Simulation summary

According to r2SCAN+rVV10, TlYbSe2 (R-3m) has a sizes of spin moments (with spin-orbit coupling, Yb) of 0.54 μB.